First-principles data

Cd2HgTe3 [Cm], neutral Cd vacancy (site 2 of 4), 36-atom cell, from the pure elements
functional: HSE06 hybrid DFT
remark: doubtful: it includes the strain energy of another functional's geometry
formation energy: 3.25 eV

Ta2W, (001)-oriented film, slab thickness of about 10 Å
functional: DFT (PBEsol)
density of states within about 0.2 eV of the Fermi level: 0.840 states/eV per atom

ZnSiO3 [Ibam], Bi substituting for Si, 1 in 8
functional: r2SCAN meta-GGA
substitution energy: 7.50 eV

cubic VIrCoAl (110) [F-43m], 4.2 Å thin film
functional: HSE06 hybrid DFT
remark: doubtful
work function: 4.67 eV

monoclinic IrRuRh3Pt2 [Cm]
functional: PET-OMAD-S (machine-learned potential)
shear modulus (Hill average): 173.5 GPa
Young's modulus (Hill average): 438.5 GPa
highest zone-centre vibration of the computed cell: 220.3 cm⁻¹
energy of mixing from Ru2Rh3Pt2 and Ir2Rh3Pt2 in the C2/m structure: -4.844 meV/atom
Poisson's ratio (Hill average): 0.264
longitudinal speed of sound in a polycrystal: 5.660 km/s

SnTe2 [P63mc], I substituting for Te (site 1 of 2), 1 in 16
functional: DFT-LDA
remark: doubtful: it includes the strain energy of another functional's geometry
substitution energy: -0.81 eV

tetragonal La2PdAgSb4 [P-4m2], gold incorporated on the palladium sublattice, 1-in-4 replacement
functional: HSE06 hybrid DFT
density of states within about 0.4 eV of the Fermi level: 0.361 states/eV per atom

tetragonal V2MoAl [P4_2/mmc], tungsten incorporated on the molybdenum sublattice, 12.5% W doping
functional: optB88-vdW
density of states within about 0.4 eV of the Fermi level: 1.192 states/eV per atom

orthorhombic ZrTaN3 (100) [Pnma], 11.4 Å thin film
functional: HSE06 hybrid DFT
calculated smallest direct gap: 1.128 eV

monoclinic IrRuO4 [P2_1/c]
functional: v2-sregTM
density of states within about 0.4 eV of the Fermi level: 0.563 states/eV per atom

Rb2PdH2 [I4/mmm], (110) surface, 9.0 Å film
functional: HSE06 hybrid DFT
calculated band gap: 1.94 eV

tetragonal Sc2CoNiGa10 [P4/mmm], neutral gallium vacancy (next to 8 Ga and 4 Sc), periodic cell with 28 atoms
functional: DFT (PBEsol)
density of states within about 0.4 eV of the Fermi level: 0.351 states/eV per atom

tetragonal Ba2Cu2CoO2Se2 [I4/mmm]
functional: HSE06 hybrid DFT
remark: doubtful
calculated band gap: 0.92 eV

monoclinic Cd3Hg3S5Te [Cm], neutral sulfur vacancy (site 1 of 3), periodic cell with 36 atoms
functional: DFT (PBEsol)
calculated widest gap near the Fermi level: 0.639 eV
calculated gap between filled and empty levels: 0.639 eV

rhombohedral Sc2GeSe4 [R3m], arsenic incorporated on the selenium sublattice (site 1 of 4), 1-in-16 replacement
functional: HSE06 hybrid DFT
remark: doubtful: it includes the strain energy of another functional's geometry
substitution energy: 1.46 eV

tetragonal HfCu2 [I4/mmm]
functional: DFT (PBEsol)
density of states within about 0.4 eV of the Fermi level: 0.432 states/eV per atom

monoclinic VPtSe3Te [Pm], two-dimensional (2D) nanosheet, 2-layer
functional: TM
remark: doubtful
work function: 5.16 eV

tetragonal Ga2Se2Te [I4_1md], arsenic incorporated on the tellurium sublattice, 1-in-6 replacement
functional: HSE06 hybrid DFT
calculated widest gap near the Fermi level: 1.267 eV
calculated gap between filled and empty levels: 1.267 eV
net spin moment of the cell: 1 μB
largest spin moment on one atom: 0.459 μB

tetragonal Nb5Ru3 (110) [P4/mmm], 11.2 Å thin film
functional: r2SCAN meta-GGA
density of states within about 0.2 eV of the Fermi level: 0.906 states/eV per atom

TiPdP [Pnma], (001) surface, 10.9 Å film
functional: MS-B86bl
work function: 3.67 eV

hexagonal V5Cr (10-10) [P6_3/mmc], 8.5 Å thin film
functional: HSE12s
calculated band gap: 0.00 eV

tetragonal RbMnSe2 (100) [I-4m2], 3.9 Å thin film
functional: r2SCAN meta-GGA
net magnetic moment: 1.00 μB/atom

tetragonal Sr3ScIn12 [P4/mmm], neutral native strontium interstitial, supercell size: 32 atoms, reference: pure elements
functional: DFT (PBEsol)
formation energy: 0.83 eV

trigonal YScPd2Ga2 [P-3m1]
functional: WC
density of states within about 0.2 eV of the Fermi level: 0.591 states/eV per atom

monoclinic Tl2HSBr (100) [P2_1/m], 18.0 Å thin film
functional: r2SCAN meta-GGA
electron affinity: 2.85 eV

tetragonal Hf2GeAs3 [P-4m2], neutral arsenic vacancy (5-fold site), supercell size: 24 atoms, reference: pure elements
functional: vdW-DF3-opt1
remark: doubtful: it includes the strain energy of another functional's geometry
formation energy: 2.62 eV

cubic Ni2GeS4 [Fd-3m]
functional: DFT-LDA
formation energy: -0.45 eV/atom

Au2PdSn [I-4m2], (100) surface, 4.1 Å film
functional: MACE-MPA-0 (machine-learned potential)
surface energy: 0.75 J/m2

BaPdO3 [P63mc], (10-10) surface, 14.7 Å film
functional: r2SCAN meta-GGA
ionization energy: 3.99 eV

orthorhombic Y3GaSi3 (100) [Imm2], 9.7 Å thin film
functional: HISS
density of states within about 0.2 eV of the Fermi level: 0.484 states/eV per atom

orthorhombic La4SOSe4 [Amm2]
functional: vdW-DF-cx
remark: doubtful: it includes the strain energy of another functional's geometry
formation energy: -2.38 eV/atom

monoclinic RuPS (100) [P2_1/c], 5.3 Å thin film
functional: HSE06 hybrid DFT
electron affinity: 4.76 eV